Simulation summary

With r2SCAN molecular dynamics, we obtain for one impact of a neutral 25 eV Ar atom on (0001) surface of β-Si3N4 bearing 6.0 OH and 6.0 NH per nm² (along the surface normal, aiming point 0.1 Å from the uppermost Si atom, trajectory missing O 1.2 Å above the top by 0.96 Å and H 1.1 Å above the top by 1.84 Å, 0 K slab) (remark: the total energy wasn't well conserved; one trajectory, not a mean) a kinetic energy of the remaining atoms at the end of the simulation (204 fs) of 5.28 eV, an end-of-run PE gain (after 204 fs) of 6.70 eV and a cumulative energy removed by heat-bath damping at the end of the run (t = 204 fs) of 8.98 eV.